Computed values

Q: What does PET-OMAD-S (machine-learned potential) give for HgWN2 (P6_3/mmc)?
A: The mean atomic volume is 13.2 A^3/atom.